Calculated properties

r²SCAN+rVV10 predicts that the etch step (*NH)(*O)2SiF + HF(g) + HF(g) → (*O)2SiF2···*NH2 + HF(g) (HF adding across the Si-N back bond, with a second HF as the proton's relay; NH in place of one of the site's O neighbours) on hydroxylated α-cristobalite SiO2(101) with 4.9 single silanols per nm² (1.63 nm² cell) has a r(Si-F) at the TS, bond formed of 2.22 Å, a r(F-H) at the TS, bond formed of 1.17 Å, a r(N-H) at the TS, bond formed of 1.06 Å, a F–H distance at the saddle point, shorter of two bonds broken by the reaction of 1.10 Å, a F–H distance at the saddle point, longer of two bonds broken by the reaction of 1.61 Å and a lower bound on the imaginary frequency of the transition state of 195 1/cm.

r²SCAN+rVV10 gives the etch step (*Ge)(*Si)(*SiH)SiF + HF(g) + H2O(g) → (*Si)(*SiH)SiF2 + *GeH + H2O(g) (HF breaking the Si-Ge back bond, with H2O as the proton's relay; Ge in place of one of the site's Si neighbours) on (2×1)-reconstructed Si(100) carrying one H on every dimer atom (1.18 nm² cell) (remark: the saddle covers only a later part of the step) a r(Si-F) at the TS, bond formed of 1.64 Å, a r(O-H) at the TS, bond formed of 0.98 Å, a r(Ge-H) at the TS, bond formed of 1.91 Å, a fluorine-hydrogen distance in the transition-state geometry, for the bond that breaks of 1.69 Å, an oxygen-hydrogen distance in the transition-state geometry, for the bond that breaks of 1.15 Å and a silicon-germanium distance in the transition-state geometry, for the bond that breaks of 3.18 Å.